PW91 predicts that LaScAl2O6 (space group P-3m1) (+1% biaxial strain in the (10-10) plane) has a calculated energy gap of 3.50 eV.
Experiment gives unstrained GeS (Pnma) a band gap of 1.6 eV. PBE0 predicts that orthorhombic germanium monosulfide (space group Pnma) (+2% biaxial strain in the (100) plane) has a calculated energy gap of 2.75 eV.
When unstrained LiTaO3 (R3c) is measured, the band gap is 4.7 eV. HSE06@PBE gives ferroelectric lithium tantalate (-1.5% uniaxial strain along [11-20]) a calculated energy gap of 5.62 eV.
PBEsol predicts that InAlSb2 (space group P3m1) has a calculated energy gap of 0.41 eV.
HSE06 gives a 2D sheet of zirconium disulfide (+1% uniaxial strain along a shortest lattice vector) a calculated energy gap of 2.09 eV.
GW (G0W0@PBEsol) gives VNbO5 (space group Pm) a calculated energy gap of 2.27 eV.
PBEsol predicts that Pb2TiSnO6 (space group P4/mmm) (P4/mmm order with 33% unlike pairs) has a calculated energy gap of 1.79 eV.
vdW-DF-cx gives WZr3Si2Ge2 (space group Pm) a calculated energy gap of 0.00 eV.